Crystal & Space group & System & Functional & Mean distance to the nearest neighbour [Å] & Distance between the film's outermost nuclei [Å] & Shortest distance between two atoms [Å] \\
\hline
Sc2AsTe & R-3m & (10-10) surface, 11.3 Å film & r²SCAN & 2.682 & 10.71 & 2.532 \\